First-principles data

Within HISS, an arsenic dopant on an oxygen site in bixbyite indium oxide (Ia-3, #206) (net spin 0 μB at charge +5 and 1 μB at charge +4, in a metastable form at charge +5) (remark: it has rearranged away from the named sites; one charge is never the lowest (negative U); an unsure charge correction; one vibration describes it poorly; from an extrapolated curve; such values missed their lab check) is found to have a Huang–Rhys factor in charge state +4, starting from the geometry of charge state +5 of 95.
A boron dopant on a beryllium site in wurtzite beryllium oxide (P6₃mc, #186) (net spin 0 μB at charge -3 and 1 μB at charge -4, in a metastable form at charge -4) was studied in HSE06 (remark: the same atoms are lower as another defect; an unsure charge correction; one vibration describes it poorly; such values missed their lab check), where its Huang–Rhys factor in charge state -3, starting from the geometry of charge state -4 equals 31, its effective vibrational quantum ħΩ at charge -3 along the generalized coordinate Q between charge states -3 and -4 equals 66 meV, its Huang–Rhys factor in charge state -4, starting from the geometry of charge state -3 equals 32, its effective vibrational quantum ħΩ at charge -4 along the generalized coordinate Q between charge states -3 and -4 equals 53 meV and its free-to-bound emission linewidth at 0 K (hole capture in charge state -4) equals 0.75 eV.